First-principles data

crystal	symmetry	case	functional	remark	result
α-cristobalite SiO2(101) surface with 4.9 single silanol groups per nm²	-	band of the Si-O stretch of OH bonded to Si (mixed with the motion of the slab's own bonds; the higher in wavenumber of 2 such; 3 modes per cell) at the reacting site before the step O-Hf(C5H5)2Cl* + H2O → O-Hf(C5H5)2(OH)* + HCl (earlier: HfCp2Cl2 binds at O-H and loses Cl as HCl), 1.6 nm² per periodic cell	r2SCAN+rVV10	such values missed their lab check in r2SCAN+rVV10	harmonic frequency ω of the band's lowest-frequency mode 943 1/cm; harmonic wavenumber of the highest mode in the band 975 1/cm; ω_harm for an E-field along the surface normal 948 1/cm; harmonic vibrational wavenumber for polarisation in the surface plane 958 1/cm
Si(001)-(2×1) surface terminated with hydrogen except at the reaction site	-	band of the antisymmetric C-H stretch of CH3 bonded to Si (2 modes per cell) at the reacting site after the step SiH3CH3(g) → SiH3* + CH3* (at the two atoms of one dimer (bare Si and bare Si)), 2.4 nm² per periodic cell	DFT-PBEsol	not checked against measurements; the product may have lower forms	infrared intensity per cell for polarization perpendicular to the surface 0.0 km/mol
a single Bi adatom on bare InP(110)	-	-	transition-state theory on PBEsol with r2SCAN+rVV10's prefactor	the same calculation in r2SCAN+rVV10 missed its lab check on barriers	k_hop,2 per path, second-easiest direction (T = 25 °C) 0.00012 s⁻¹; k_hop,2 per path, second-easiest direction (T = 100 °C) 0.22 s⁻¹; k_hop,2 per path, second-easiest direction (T = 250 °C) 1200 s⁻¹; k_hop,2 per path, second-easiest direction (T = 400 °C) 140000 s⁻¹
Rh(acac)(CO)* → Rh(acac)* + CO* on the Rh(100) surface	-	acac: acetylacetonate	RPBE//rev-vdW-DF2	-	energy barrier for the surface reaction from the adsorbed initial state 0.48 eV
the gas-phase ion-pair formation e⁻ + HfCl(NMe2) → HfCl⁻ + NMe2⁺ (rearranged) + e⁻	-	-	PBE0-D3(BJ)//ωB97X-D3(BJ)	not checked against measurements; the spin-orbit correction may lower a closed shell slightly too much	thermochemical reaction threshold ΔE(0 K) 9.38 eV
diamond(111), with one H on each top C atom, after replacing 13.7 H per nm² by F	-	removal of one surface atom as CF2(g), 0.88 nm² cell	HSE06//r2SCAN+rVV10	not checked against measurements; an upper bound	minimum removal energy over the sites sampled, any ligands coming from the surface 8.31 eV
reaction ScCp3* + H* → ScCp2* + CpH* on Sc/Si-terminated ScSi(010) (axes c < a < b)	-	-	rev-vdW-DF2	this method puts whole depositions too far uphill; an adsorbate's ring lies on the surface, and has nearly left its metal	reaction energy for separately adsorbed reactants and products -0.12 eV
1T-HfSe2 monolayer, free-standing, with one top-side Se point vacancy and one Ca atom	-	-	r2SCAN+rVV10	this method missed its lab check; may not be converged	transition-state energy relative to the isolated atom, for passage through the sheet 0.03 eV; transition-state energy for passing through the sheet, relative to bulk Ca 2.27 eV; saddle-point energy for permeation through the sheet, relative to an adatom on the pristine sheet 3.49 eV
In on Mo's site in amorphous MoN	-	mean over sites	DFT-r2SCAN	not checked against measurements; a learned potential made the glass	site-substitution energy against elemental bulk In and Mo 2.32 eV
amorphous In-Ga-Zn oxide (In:Ga:Zn = 4:1:1)	-	O atom (bonded to 4 In; 2.75 Å from the defect) at an O vacancy holding two H (charge +2; as one H on metal and a hydroxyl; the missing O was bonded to 3 In and 1 Zn; nearest metals In at 2.1 Å, In at 2.3 Å, Zn at 2.3 Å, In at 2.6 Å and Ga at 3.3 Å)	LAK on r2SCAN geometries	such values missed their lab check; a learned potential made the glass	¹⁷O QCC (C_Q) 2.20 MHz
transition state of the gas-phase abstraction Nb(N(CH3)2)5 + H → Nb(CH3NCH2)(N(CH3)2)4 + H2	-	via the spin-doublet route	ωB97X-D3(BJ)	-	absolute value of the imaginary frequency 984 1/cm; Hirshfeld partial charge summed over the first reactant's atoms 0.07 e; sum of atomic spin populations over the first reactant 0.46
cubic Y2O3	Ia-3	yttrium-site titanium (TiY), Y site with O coordination number 6 and average bond distance 2.28 Å, supercell moment 1 μB for charge +2, 0 μB for charge +1, metastable atomic arrangement for charge +1	DD-r2SCAN	such values missed their lab check	classical (Franck-Condon) emission energy for radiative electron capture at charge +2 4.20 eV
β-Si3N4(0001) with 6.0 NH2 and 6.0 NH per nm²	-	band of the rock of CH2 bonded to C and Ru (mixed with the rock of CH3 bonded to C; twist of CH2 bonded to C and Ru; one mode per cell) at the reacting site after the step Ru(dmbd)(CO)3 → Ru(dmbd)(CO)2* + CO (dmbd = 2,3-dimethylbutadiene), 1.5 nm² cell	rev-vdW-DF2	not checked against measurements; the product may have lower forms	infrared intensity per cell for polarization perpendicular to the surface 1.2 km/mol
GaN(10-10) with one NH2 adsorbed at each top-layer Ga site and one H at each top-layer N site	-	C atom (in C5H7O2, which has no bond to the surface; bonded to O and 2 C; one of 2 alike) of reacted acetylacetone (enol) (split into C5H7O2 (with no bond to the surface) and H (on N)), 1.01 nm⁻² coverage	r2SCAN on r2SCAN+rVV10 geometries	other products may be lower	C Bader charge (ground state) 0.78 e; atoms-in-molecules (AIM) charge on C with the core vacancy present and its charge counted -0.37 e; number of electrons gained by the adsorbate on core-hole formation from Bader analysis, which overestimates the charge transfer 0.12
the Σ3 (11-1)/(-1-15)[1-10] asymmetric tilt grain boundary in fcc Cu	-	pulled along its normal at 0 K with the lateral lattice held, 39-site bicrystal 2.5 Å across at its narrowest with boundaries 14 Å apart, 450 eV cutoff, strain counted from the clean bicrystal's length, tension positive	DFT-r2SCAN	not fully relaxed	normal component of stress at 15% extension 9.9 GPa
hexagonal AlN	P63mc	substitutional C on the Al site at a pure-screw threading dislocation (b = c), screw dislocation, b = [0001], line parallel to b, lowest-energy core configuration found, 1 defect per 10.0 Å of dislocation length	DFT-r2SCAN	this method missed its lab check in Si	segregation energy to the dislocation with EF at VBM + 1.18 eV, sign chosen so that positive means attraction 5.72 eV; segregation energy to the dislocation with EF at VBM + 3.33 eV, sign chosen so that positive means attraction 6.92 eV